First-principles data

* In2BNP2 [Cm], -2.25% uniaxial strain along [001], other dimensions held: r2SCAN meta-GGA lowest Γ-point phonon frequency excluding acoustic modes (imaginary reported as negative) 76.93 1/cm
* SrCaPt$_{3}$Cu [R3m]: r2SCAN meta-GGA N(E) within ~0.4 eV of E$_{F}$ 0.445 states/eV per atom, maximum phonon frequency at Γ (simulation cell) 217.6 1/cm, excess enthalpy over a mechanical mixture of R$\bar{3}$m Ca$_{2}$Pt$_{3}$Cu and R$\bar{3}$m Sr$_{2}$Pt$_{3}$Cu 9.713 meV per atom
* Sr$_{4}$S$_{2}$BrCl$_{3}$ [Cm]: PET-MAD-S 1.6 (machine-learned potential) formation energy -2.65 eV atom⁻¹
* Sc$_{4}$AsSe$_{3}$ [Cmmm], +2% isotropic strain within the (001) plane: r2SCAN+rVV10 V/N 20.8 Å3/atom